Simulation summary

SnGeSe₂, neutral V_Sn defect (site 2 of 2) in a sheet, simulation box of 32 atoms; r²SCAN (remark: doubtful); electron work function 4.84 eV
TiCoNi4Al4 (Cm), (010) surface, 8.1 Å film; r²SCAN+rVV10; electron work function 4.80 eV
Ga₂Mn₂Se₅ (P3̄m1), two-dimensional (2D) nanosheet, N = 2 layers; optB86b-vdW (remark: not the ground state); electron work function 4.22 eV
Ag₂LaMg(101̄0) (P6₃/mmc), slab thickness = 8.3 Å; r²SCAN; electron work function 3.14 eV
ScAg8Zn2, (110) film, about 8 Å thick (on the ordered crystal's own axes), with Cd for the outermost Ag; r²SCAN; electron work function 4.15 eV
PdNb(101) (P4/mmm), slab thickness = 6.9 Å; PBEsol; electron work function 4.69 eV
Ta2Mo (I4/mmm), (110) surface, 4.5 Å film; r²SCAN; electron work function 4.59 eV
Y8FeGa2 (C2/m), (110) surface, 9.5 Å film; LDA; electron work function 3.32 eV
InZrSc, (100)-oriented film, thickness ≈ 8 Å, Pb substituted for the outermost In; HISS+SOC; electron work function 3.18 eV
YAu2Al2 (I4/mmm), (100) surface, 4.1 Å film; r²SCAN+D3(BJ); electron work function 4.53 eV
Ru₃Nb₂Y(110) (P4/mmm), slab thickness = 6.7 Å; HSE06; electron work function 4.11 eV
Ni₃Sc₂Y(110) (P4/mmm), slab thickness = 4.5 Å; HSE06; electron work function 2.96 eV
RuAsSe(001) (P2₁/c), slab thickness = 11.3 Å; LDA (remark: doubtful); electron work function 5.12 eV
Rb2PtTe2 (Immm), (100) surface, 10.0 Å film; HSE06 (remark: doubtful); electron work function 3.32 eV
CuZr₂Hf(110) (P4/mmm), slab thickness = 4.4 Å; optB88-vdW; electron work function 4.04 eV
V5Mo2, (100) film, about 9 Å thick ({332} on the underlying cubic axes), with Ta for the outermost V; r²SCAN; electron work function 3.57 eV
GaCo₃Fe₂(101̄0) (P3̄m1), slab thickness = 6.9 Å; LDA; electron work function 4.44 eV
Sr5Mg (P-62m), (10-10) surface, 12.1 Å film; HSE06; electron work function 2.53 eV
MgB4 (Pnma), (001) surface, 11.1 Å film; LDA (remark: doubtful); electron work function 3.92 eV
AgCu3Au4Sn4 (C2/m), (010) surface, 13.1 Å film; HISS (remark: doubtful: the k-mesh, or the interpolation on it, may be too coarse); electron work function 4.76 eV
In₂Mg₄N(110) (I4₁/amd), slab thickness = 6.2 Å; HSE06; electron work function 3.77 eV
LaIr (P63/mmc), (10-10) surface, 3.8 Å film; r²SCAN+SOC; electron work function 2.11 eV
CoIr₂Ru₃(101̄0) (P3̄m1), slab thickness = 4.6 Å; r²SCAN+rVV10; electron work function 4.89 eV
L12 NbRu3 (Pm-3m), (311) surface, 3.5 Å film; HSE06; electron work function 4.13 eV
NiIr(101̄0) (R3̄m), slab thickness = 5.3 Å; r²SCAN+rVV10; electron work function 4.97 eV
TiNi5, (010) film, about 10 Å thick, with Pd for the outermost Ni; PBEsol; electron work function 4.81 eV
Pd₅V₄(001) (I4/mmm), slab thickness = 5.5 Å; PBEsol; electron work function 4.59 eV
Hf2RuAl3 (P63/mmc), (10-10) surface, 9.0 Å film; BEEF-vdW; electron work function 3.96 eV
NbCrCN(112̄0) (R3m), slab thickness = 6.1 Å; r²SCAN (remark: doubtful); electron work function 3.96 eV
Ir5Pd (P-3m1), (10-10) surface, 7.0 Å film; PBEsol; electron work function 5.29 eV
MnCuSrTe₃(001) (P2₁/m), slab thickness = 9.0 Å; r²SCAN+rVV10; electron work function 5.23 eV
ScZrTiAl (P4/nmm), (100) surface, 4.2 Å film; MS1; electron work function 3.18 eV